Calculations on the reaction O-SbCl2* + H → O-SbCl* + HCl (ligand's removal by a hydrogen atom; following O-H* + SbCl3 → O-SbCl2* + HCl; the grafted Sb is bonded to one O of the surface) on silanol-terminated SiO$_2$(101) in the α-cristobalite structure, α$_{OH}$ = 4.9 OH/nm² (single silanols only) (lateral cell area of 1.63 nm²) with transition-state theory on r2SCAN+rVV10 (remark: not checked against measurements) yield a common logarithm of the barrier-crossing frequency per free site, in s⁻¹, from the gas at 1 Torr and 100 °C of 5.4, a common logarithm of the barrier-crossing frequency per free site, in s⁻¹, from the gas at 1 Torr and 200 °C of 5.4, a common logarithm of the barrier-crossing frequency per free site, in s⁻¹, from the gas at 1 Torr and 300 °C of 5.4 and a common logarithm of the barrier-crossing frequency per free site, in s⁻¹, from the gas at 1 Torr and 400 °C of 5.4.